(111)-oriented La3TiO surface [Pm-3m] by r2SCAN+rVV10 -> surface energy 1.10 J/m²
(110)-oriented OsAl3 surface [P4_2/mnm] by r2SCAN meta-GGA (remark: may be polar) -> surface energy 2.02 J/m²
(013)-oriented LiCaP surface [Pnma] by r2SCAN+U -> surface energy 0.94 J/m²
(11-1)-oriented Ag2Ga2TeS3 surface [C2] by r2SCAN meta-GGA -> surface energy 0.38 J/m²
(100)-oriented ScTe5 surface [P-1] by r2SCAN meta-GGA -> surface energy 0.04 J/m²
(210)-oriented MgZnPtO4 surface [P4_122] by r2SCAN meta-GGA -> surface energy 1.96 J/m²
(111)-oriented Zr4NiCu surface [I422], ISPIN = 1 by r2SCAN meta-GGA -> surface energy 1.88 J/m²
(20-3)-oriented Ag2TeSe2 surface [C2/m] by r2SCAN+rVV10 (remark: perhaps lowered by a distortion) -> surface energy 0.36 J/m²
Re2C [P63/mmc], (0001) surface by r2SCAN meta-GGA -> surface energy 3.69 J/m²
(110)-oriented SrPtAs surface [P2_13] by r2SCAN+rVV10 -> surface energy 0.97 J/m²
Ga2SbAs [I-42d], (110) surface by r2SCAN+rVV10 -> surface energy 0.75 J/m²
(001)-oriented NaAgGa6 surface [P4/mmm] by r2SCAN meta-GGA (remark: perhaps lowered by a distortion) -> surface energy 0.75 J/m²